Simulation summary

Crystal  Space group  Case  Theory  Remark  Result  experiment
ZrCuGe₂  P4/nmm  -  DFT (r2SCAN)  -  ΔHf -0.51 eV atom⁻¹  -
ZnTi6N4  P63/mmc  (10-16) surface  DFT (r2SCAN)  -  surface energy σ 2.14 J/m2  -
CaLaMgTaO₆  P2₁  (111) face  DFT (r2SCAN)  -  surface energy σ 1.33 J/m2  -
Cu₆Zn₃As₄S₁₂  P1  -  r2SCAN+rVV10 with independent particles and HSE06's gap  -  variation of the optical absorption onset with polarisation 0.10 eV; ion-clamped dielectric constant within the independent-particle approximation (IPA) 8.67; maximum theoretical power conversion efficiency (PCE) of a solar absorber layer 500 nm thick 26.2 %; linear absorption coefficient at a wavelength of 589 nm 8.57 per μm  -
Si₃C  P4̄m2  -  DFT (r2SCAN)  -  1/α at 30.4 nm (TDDFT) 105.9 nm; 1/α at 58.4 nm (TDDFT) 31.9 nm; reflectivity at 30.4 nm (TDDFT) 0.35 %; reflectivity at 58.4 nm (TDDFT) 11.9 %  -
Y₃Ge₆N₁₁  P4bm  -  DFT (r2SCAN)  -  total magnetic moment per atom 0.00 μ_B/atom  -
In₂SbP  R3m  -  DFT (r2SCAN)  -  cell volume per atom 30.3 Å³ per atom  -
Mg3Te2Se  Cmc21  temperature: 600, bands: hse06, carriers: holes, doping: 19  AMSET without the carriers' screening of phonons (r2SCAN's bands fitted to HSE06's, with spin-orbit coupling)  -  AMSET hole drift mobility at T = 600 K 4 cm²/Vs; hole mobility μh at 600 K along the second-highest-mobility axis (AMSET) 4 cm²/Vs; ratio of POP to total scattering rate for holes in the pristine crystal at T = 600 K 91 %; Fröhlich scattering rate for holes in the pristine material at 600 K 233.1 per ps; hole mobility at p = 10¹⁹ cm⁻³ and 600 K (AMSET) 3 cm²/Vs; AMSET electrical conductivity at 600 K for a hole concentration of 10¹⁹ cm⁻³ 5 S/cm  -
AgAuO2  P21/c  -  DFT (r2SCAN)  -  theoretical band-gap energy 0.78 eV  -
BaY₂NiO₅  Immm  temperature: 300, mass of: Ba, mass: 24.0  Boltzmann equation in the hybrid HSE06, with Ba's mass set to 24  -  mean relative phonon linewidth at 300 K (BTE, HSE06, one element's mass changed) 5.71 %; relative coherence contribution to the lattice thermal conductivity at 300 K (BTE, HSE06, mass of one element modified) 18.70 %; 4ph share of the total scattering rate of heat-carrying phonons at 300 K (HSE06 phonon BTE, mass substitution on one element) 13.2 %; Λ50% of κL accumulation (300 K, BTE, HSE06, one element's mass changed) 10.0 nm  -
La₆UO₁₂  R3̄  -  hybrid DFT (HSE06)  -  theoretical band-gap energy 3.74 eV  -
NbV₃O₈  Cm  -  Boltzmann equation in r2SCAN+U  without scattering by spins  lattice thermal conductivity anisotropy κ_max/κ_min at 300 K (r2SCAN+U, BTE) 1.64; lowest directional κL at 300 K (r2SCAN+U, phonon BTE) 5.24 W/mK; average lattice thermal conductivity at 300 K from the Boltzmann transport equation with r2SCAN+U 6.49 W/mK; average lattice thermal conductivity at 300 K for a grain size of 20 nm (r2SCAN+U) 2.87 W/mK  -
La₅Pb₃Se  P6₃/mcm  -  DFT (r2SCAN)  -  maximum local magnetic moment 0.19 Bohr magnetons; magnetisation μ0M 0.04 T; magnitude of the spin polarisation of the Fermi-level density of states 80 %; energy by which FM order is favored over the best competing order 13 meV per magnetic atom  -
Y₄Zr₃O₁₂  P1  temperature: 300  Boltzmann equation in r2SCAN  -  average lattice thermal conductivity at 300 K from the Boltzmann transport equation with r2SCAN 3.20 W/mK; lowest principal lattice thermal conductivity at 300 K from the phonon Boltzmann equation with r2SCAN force constants 2.79 W/mK; highest-to-lowest directional ratio of lattice thermal conductivity κl at 300 K obtained by solving the BTE with r2SCAN force constants 1.32; average frequency-normalised phonon broadening at 300 K at the r2SCAN level 3.1 %; fractional contribution of intermode tunnelling to κph at T = 300 K from the phonon Boltzmann equation in r2SCAN 20.70 %  -
KGaTe₂  I4̄2d  -  r2SCANh  -  clamped-ion dielectric permittivity ε(∞) 5.75; lowest optical phonon frequency ω_opt(Γ) 34 cm⁻¹; highest zone-centre phonon wavenumber with the longitudinal-optical (LO) correction 237 cm⁻¹  -
K₄ZnAs₂  R3̄m  -  r2SCAN+rVV10  -  κL along a at 300 K (BTE, r2SCAN) 1.43 W/mK; κ_lat,b (300 K, BTE, r2SCAN) 1.43 W/mK; c-axis phonon thermal conductivity κph at T = 300 K (Boltzmann transport equation, r²SCAN meta-GGA) 1.15 W/mK; Λ at κ_cum/κL = 0.5 (r2SCAN phonon BTE, 300 K) 13.4 nm; Tr(κL)/3 of the isotopically pure material at 300 K (BTE, r2SCAN functional) 1.34 W/mK; four-phonon scattering rate of heat-carrying phonons normalized to their total rate at 300 K (Boltzmann equation, r2SCAN functional) 11.3 %  -
Sc3Te4  R3m  -  vdW-DF-cx  -  crystal density 5.51 g/cm^3; energy relative to competing phases 77 meV atom⁻¹; density of states at the Fermi energy 0.34 per eV per atom  -
Sc₂TiN₃  Immm  spin-orbit: if heavy  DFT (r2SCAN)  -  r2SCAN electron-phonon resistivity at 300 K in the lowest-resistivity direction, including any SOC correction 16.46 μΩ-cm; resistivity along the most resistive direction divided by that along the least resistive (r²SCAN, any spin-orbit correction included) 1.12; ρph(77 K) from Ziman's formula (r2SCAN, with any SOC correction) 0.91 μΩ-cm; d ln ρe-ph/dT at T = 300 K (r2SCAN, SOC-corrected where applicable) 0.485 % per K; electron Drude lifetime τD at T = 300 K from r2SCAN, with spin–orbit correction if any 11.3 fs; Drude plasma frequency from r2SCAN, SOC-corrected where applicable 4.99 eV  -
Mg₄HgS₅  Cmc2₁  -  DFT (r2SCAN)  -  crystal density 3.26 g/cm^3; energy relative to competing phases 28 meV atom⁻¹; cohesive energy Ec 3.57 eV atom⁻¹  -
Bi4In2S9  P-3c1  -  Boltzmann equation in r2SCAN+rVV10  -  fractional contribution of intermode tunnelling to κph at T = 300 K from the phonon Boltzmann equation in r2SCAN 33.46 %; highest-to-lowest directional ratio of lattice thermal conductivity κl at 300 K obtained by solving the BTE with r2SCAN force constants 1.17; lowest principal lattice thermal conductivity at 300 K from the phonon Boltzmann equation with r2SCAN force constants 1.22 W/mK; mean relative spectral width of the phonon modes at 300 K from Boltzmann transport theory at the r²SCAN level 5.36 %; average lattice thermal conductivity at 300 K from the Boltzmann transport equation with r2SCAN 1.29 W/mK  -
Mn7Pd9  I4/mmm  -  DFT (PBEsol)  -  mean spin polarisation of the phonon-limited current -46 %; maximum spin polarization of the phonon-limited current over all directions 48 %; magnitude of the mean phonon-limited current spin polarization 46 %; phonon contribution to the resistivity at T = 300 K along the best-conducting axis 12.57 μΩ-cm  -
stannite-type Cu₂ZnSiTe₄  -  start: HSE06  GW (G₀W₀@HSE06)  -  theoretical band-gap energy 1.24 eV  band gap = 1.47 eV (tetragonal)
16H polytype of CdI2  P63mc  -  r2SCAN+rVV10  -  electron effective mass for density of states calculations 1.23 mₑ; hole DOS mass 5.23 mₑ; minimum energy separation to the next conduction band for states near the CBM 0.00 eV; lightest principal electron mass 0.46 mₑ; electron effective mass in the heaviest direction 1.15 mₑ; abs(Ec↑ − Ec↓) 0.00 eV  -
Cd₂Ge₂As₃P  C2  -  a fit to the RPA's screening (on r2SCAN's bands)  -  reciprocal screening length 1.19 Å⁻¹  -
Bi₆CoO₁₂  P1̄  -  DFT (r2SCAN)  -  crystal density 8.83 g/cm^3; energy relative to competing phases 95 meV atom⁻¹; cohesive energy Ec 3.88 eV atom⁻¹  -
defect chalcopyrite CoGa₂S₄  -  temperature: 300, mass of: Co, mass: 112.4  Boltzmann equation in r2SCAN+rVV10, with Co's mass set to 112.4  without scattering by spins  r2SCAN lattice thermal conductivity κ_lat in the b direction at 300 K from the Boltzmann transport equation with one element's mass altered 15.28 W/mK; lattice thermal conductivity along the c axis at 300 K (BTE, r2SCAN, one element's mass modified) 18.22 W/mK  -
Zr₃O₃N₂  Cmcm  -  r2SCAN+rVV10  -  modulus of rigidity (G) 67 GPa; Young modulus 179 GPa  -
Ba₂P₇Cl  P2₁/m  -  Meep, on r2SCAN with the gap of HSE06  -  extinction ratio of the wire-grid polariser at a wavelength of 193 nm 27.7 dB; pass-axis transmittance of the wire grid at 193 nm 30 %  -
Hg3In4S  Cmmm  -  Boltzmann equation in r2SCAN+rVV10  -  mean relative spectral width of the phonon modes at 300 K from Boltzmann transport theory at the r²SCAN level 12.49 %  -
SnP2Se6  R3  -  optB86b-vdW  -  total magnetic moment per atom 0.00 μ_B/atom  -
Ho₂RuIr₃  P6₃/mmc  -  DFT (r2SCAN)  4f moments left out  total magnetic moment per atom 0.00 μ_B/atom  -
Hf4Se  P2/c  -  DFT (r2SCAN)  -  modulus of rigidity (G) 49 GPa; Young modulus 128 GPa  -